Simulation summary

* trigonal CsScGeBr6 (P312), 4 GPa: DFT-PBEsol (remark: without LO-TO splitting) top zone-centre optical mode 277 cm-1
* ferroelectric orthorhombic zirconium(IV) oxide: DFT-PBEsol (remark: without LO-TO splitting) top zone-centre optical mode 711 cm-1; vs measured: ZrO2 (monoclinic, P21/c): highest zone-centre phonon 757 cm⁻¹ (highest Raman-active mode, Raman spectroscopy)
* monoclinic Ba2MgIn3 (Cm), +0.75% (001) biaxial strain: SevenNet-l3i5 (machine-learned potential) (remark: without LO-TO splitting) top zone-centre optical mode 184 cm-1
* rhombohedral InGa2B2Sb5 (R3m): PET-OMAD-S (machine-learned potential) (remark: without LO-TO splitting) top zone-centre optical mode 536 cm-1